First-principles data

wurtzite aluminum nitride, Re_Al, charge +3, spin 1/2, about Cs symmetry, nucleus: Al with 4 N at 1.85 to 1.99 Å, 3.13 Å from the atom with the most spin / PBEsol on HSE06 geometries / quadrupole coupling constant CQ(²⁷Al) 12.4 MHz / ∫(ρ↑ − ρ↓) dV over the atom's Voronoi cell 0.014 electrons
α-Al2O3 [R-3c], interstitial Ni, charge +3, spin 1/2, about Ci symmetry, nucleus: Al with 6 O at 1.80 to 1.98 Å and 1 Ni at 2.28 Å, 2.28 Å from the atom with the most spin, mean of 2 alike / HSE06 / quadrupole coupling constant CQ(²⁷Al) -1.08 MHz / EFG asymmetry (Vxx − Vyy)/Vzz 0.21 / ∫(ρ↑ − ρ↓) dV over the atom's Voronoi cell -0.002 electrons / local p-channel spin population (PAW-sphere projection) -0.001 electrons